Simulation summary

| Formula | Symmetry | Case | Method | Remark | Result |
|---|---|---|---|---|---|
| ZrO2/SiO2 bilayer on (001) silicon | - | O atom (bonded to 1 H at 0.99 Å and 2 Si at 1.79 to 1.80 Å; bonded to the added H; at the Si/SiO2 interface at the channel's upper face) at interstitial H (charge +1; 1.0 Å into the amorphous SiO2 from the Si/SiO2 interface at the channel's upper face) in a stack | HSE06 ΔSCF | atoms' shifts narrowly missed their lab check; one small model of the interface | core-level O 1s binding-energy shift (relative to the same atom without the defect) 2.85 eV |
| TiN(111)–monoclinic HfO2(001)–TiN(111) sandwich structure | - | O atom (bonded to 2 Hf at 2.15 to 2.17 Å and 3 Ti at 2.15 to 2.42 Å; 3.1 Å from the defect's centre; 1.4 Å outside the electrode's outer plane) at interstitial N (1.4 Å outside the electrode's outer plane) in a stack | r2SCAN ΔSCF | atoms' shifts narrowly missed their lab check; one small model of the interface | core-level O 1s binding-energy shift (relative to the same atom without the defect) 0.13 eV |
| amorphous In-Ga-Zn-O (In:Ga:Zn = 1:1:2) | - | O atom (of a hydroxyl; neighbours Zn at 2.00 Å (which has 4 O), Zn at 2.03 Å (4 O), Zn at 2.11 Å (4 O); H at 0.986 Å; 0.99 Å from the defect) at interstitial H (charge -1; as a hydroxyl; nearest metals Zn at 2.4 Å, Zn at 2.5 Å, Zn at 2.5 Å, Ga at 2.5 Å and Zn at 2.9 Å) | LAK ΔSCF on r2SCAN geometries | a learned potential made the glass; it may ionize in a larger cell; metals trap two of the electrons, and in HSE06 such forms are almost never as stable as charge +1; without the cell's charged background, about 0.2 eV higher per unit of positive charge | core-level O 1s binding-energy shift (relative to its element's mean in the defect-free film) 0.72 eV |
| a-GaZnO (Ga:Zn = 5:1) | - | O atom (of those within 4 Å) whose 1s level changes most at an O vacancy holding one H (charge +1) | r2SCAN ΔSCF | not checked against measurements; a learned potential made the glass; without the cell's charged background, about 0.2 eV higher per unit of positive charge; some sites include a lasting rearrangement of the glass | core-level O 1s binding-energy shift (relative to its element's mean in the defect-free film, mean over 24 sites) 0.07 eV; core-level O 1s binding-energy shift (relative to its element's mean in the defect-free film, lowest of 24 sites) -1.25 eV; core-level O 1s binding-energy shift (relative to its element's mean in the defect-free film, highest of 24 sites) 1.08 eV; core-level O 1s binding-energy shift (relative to its element's mean in the defect-free film, mean over the 9 sites where it's bonded to 2 Ga and 1 Zn) -0.07 eV; core-level O 1s binding-energy shift (relative to its element's mean in the defect-free film, mean over the 12 sites where it's bonded to 3 Ga) 0.29 eV |
| a-InZnO (In:Zn = 1:2) | - | O atom (neighbours Zn at 1.89 Å (which has 5 O), Zn at 1.98 Å (2 O), Zn at 2.01 Å (5 O), In at 2.16 Å (6 O); 3.8 Å from the defect) at an O vacancy holding one H (charge -1; as H on metal; the missing O was bonded to 5 Zn; nearest metals Zn at 1.8 Å, Zn at 1.9 Å, Zn at 2.1 Å, Zn at 2.2 Å and Zn at 2.3 Å) | LAK ΔSCF on r2SCAN geometries | not checked against measurements; a learned potential made the glass; it may ionize in a larger cell; metals trap two of the electrons, and in HSE06 such forms are almost never as stable as charge +1; without the cell's charged background, about 0.2 eV higher per unit of positive charge | core-level O 1s binding-energy shift (relative to its element's mean in the defect-free film) -0.43 eV |
| clean (100) facet of the cubic polymorph of TaN (distorted structure) | - | O atom (bonded to C, and to Ta of the surface; one of 2 alike) of intact adsorbed CO2, coverage 0.65 × 10¹⁴ cm⁻² | r2SCAN ΔSCF on r2SCAN+rVV10 geometries | not checked against measurements; the thin slab distorts; the surface is metastable, as it has a lower form; the slab is probably too thin, so it may be 0.4 eV off; a bond of the surface opens | core-level O 1s binding-energy shift (relative to O bonded to C in gaseous CO2, after adding the adsorbate-free surface's work function) -7.02 eV; initial-state part of the O 1s shift (relative to O bonded to C in gaseous CO2, after adding the adsorbate-free surface's work function) -2.62 eV; final-state (screening) part of the O 1s shift (relative to O bonded to C in gaseous CO2, after adding the adsorbate-free surface's work function) -4.40 eV |
| amorphous InGaZn4O7 capped with amorphous Al2O3 | - | O atom (bonded to 3 Al at 1.72 to 1.88 Å and 1 Zn at 2.08 Å; 2.4 Å from the defect's centre; 2.0 Å into the amorphous Al2O3 from the interface) at an O vacancy (charge +2; 0.1 Å into the amorphous Al2O3 from the interface) in a stack | PBEsol ΔSCF on HSE06 geometries | atoms' shifts narrowly missed their lab check; one small model of the interface; includes a wider rearrangement of the stack | core-level O 1s binding-energy shift (relative to the same atom without the defect) 0.33 eV; initial-state part of the O 1s shift (relative to the same atom without the defect) 0.31 eV; final-state (screening) part of the O 1s shift (relative to the same atom without the defect) 0.02 eV |
| amorphous SiO2 capped with amorphous Al2O3 | - | added O atom (bonded to 1 Si at 1.61 Å and 1 Al at 1.75 Å with an angle of 133°; 0.4 Å into the amorphous SiO2 from the interface) at interstitial O (charge 0; 0.4 Å into the amorphous SiO2 from the interface) in a stack | PBEsol ΔSCF on HSE06 geometries | atoms' shifts narrowly missed their lab check; one small model of the interface; includes a wider rearrangement of the stack; atoms move off their sites; a lower structure may be missing; includes this model's interface dipole | core-level O 1s binding-energy shift (relative to the mean line inside the amorphous Al2O3 without the defect) -0.25 eV; initial-state part of the O 1s shift (relative to the mean line inside the amorphous Al2O3 without the defect) -0.41 eV; final-state (screening) part of the O 1s shift (relative to the mean line inside the amorphous Al2O3 without the defect) 0.16 eV |
| amorphous In-Ga-Zn-O (In:Ga:Zn = 1:1:4) | - | O atom (neighbours Zn at 1.96 Å (which has 4 O), Zn at 1.99 Å (3 O), In at 2.11 Å (5 O), In at 2.46 Å (6 O); 3.05 Å from the defect) at interstitial H (charge -1; as H on metal; nearest metals Zn at 1.6 Å, Zn at 1.7 Å, Ga at 3.0 Å, Ga at 3.1 Å and Zn at 3.6 Å) | LAK ΔSCF on r2SCAN geometries | not checked against measurements; a learned potential made the glass; usually not the lowest form at this charge; without the cell's charged background, about 0.2 eV higher per unit of positive charge | core-level O 1s binding-energy shift (relative to its element's mean in the defect-free film) -0.28 eV |
| In-terminated InP(001) capped with Al2O3 | - | O atom (bonded to 2 Al at 1.78 to 1.81 Å and 1 In at 2.15 Å; 4.8 Å from the defect's centre; 1.2 Å into the amorphous Al2O3 from the interface) at an In dangling bond (backed by two P and one O) (charge +1; 0.9 Å into the InP from the interface) in a stack | HSE06 ΔSCF | atoms' shifts narrowly missed their lab check; one small model of the interface; includes a wider rearrangement of the stack | core-level O 1s binding-energy shift (relative to the mean line inside the amorphous Al2O3 without the defect) 0.48 eV |
| 2H-MoS2 | P63/mmc | O on S's site next to W on Mo's site, 2H polytype, at the measured lattice, charge 0, atom: O with 1 W at 2.05 Å and 2 Mo at 2.08 Å, part of the defect | PBEsol ΔSCF on r2SCAN geometries | such values missed their lab check | core-level O 1s binding-energy shift (relative to O on S's site at charge 0) 0.11 eV |
| α-cristobalite SiO2(101) with 4.9 single silanols per nm² | - | O atom (in C6H16O4V; bonded to C and V; accepting an H bond from O; one of 2 alike) of the adsorbed product of the step O-VO(OiPr)2* + H2O → O-V(OH)2(OiPr)2* (earlier: VO(OiPr)3 binds at O-H and loses OiPr as iPrOH), coverage 0.61 per nm² | HSE06 ΔSCF on r2SCAN+rVV10 geometries | not checked against measurements; the product may have lower forms | core-level O 1s binding-energy shift (relative to O bonded to C and V in gaseous VO(OiPr)3) 0.58 eV |
| HfZrO4 | Pc | La on Hf's site next to Ta on Hf's site, polar orthorhombic phase, Hf and Zr in alternate (001) planes, charge -2, atom: O with 1 Ta at 2.06 Å, 2 Zr at 2.09 to 2.33 Å, 1 La at 2.29 Å and 2 O at 2.36 to 2.40 Å, 2.1 Å from the defect | PBEsol ΔSCF on r2SCAN geometries | such values missed their lab check; the ground state's spin is unsure | core-level O 1s binding-energy shift (relative to the same site in the perfect crystal) -0.11 eV; core-level O 1s binding-energy shift (relative to the mean over O's sites in the perfect crystal) -0.34 eV |
| HfO2/SiO2 on Si0.75Ge0.25(001) strained to Si | - | O atom (bonded to 2 Si at 1.65 to 1.67 Å with an angle of 138°; 2.4 Å from the defect's centre; 0.1 Å into the Si0.75Ge0.25 from the Si0.75Ge0.25/SiO2 interface at the channel's upper face) at a Si dangling bond (backed by one Ge, one O and one Si) with added Br (charge 0; 0.2 Å into the Si0.75Ge0.25 from the Si0.75Ge0.25/SiO2 interface at the channel's upper face) in a stack | r2SCAN ΔSCF on HSE06 geometries | atoms' shifts narrowly missed their lab check; one small model of the interface; the alloy is an ordered stand-in; includes this model's interface dipole | core-level O 1s binding-energy shift (relative to the mean line inside the amorphous SiO2 on the channel's upper face without the defect) -0.83 eV |
| HfO2/SiO2 on Si(001) | - | O atom (bonded to 1 Si at 1.62 Å and 1 Sb at 2.01 Å with an angle of 148°; bonded to the added Sb; 0.1 Å into the amorphous SiO2 from the Si/SiO2 interface at the channel's upper face) at a Si dangling bond (backed by two Si and one O) with Sb in place of the Si (charge 0; 0.3 Å into the Si from the Si/SiO2 interface at the channel's upper face) in a stack | HSE06 ΔSCF | atoms' shifts narrowly missed their lab check; one small model of the interface | core-level O 1s binding-energy shift (relative to the same atom without the defect) -0.91 eV |
| (001)-oriented monoclinic HfO2 on amorphous SiO2 | - | O atom (bonded to 3 Hf at 2.02 to 2.09 Å; 2.5 Å from the defect's centre; 3.3 Å into the monoclinic HfO2 from the interface) at an O vacancy (charge -2; 2.5 Å into the monoclinic HfO2 from the interface) in a stack | HSE06 ΔSCF | atoms' shifts narrowly missed their lab check; one small model of the interface | core-level O 1s binding-energy shift (relative to the same atom without the defect) -0.70 eV |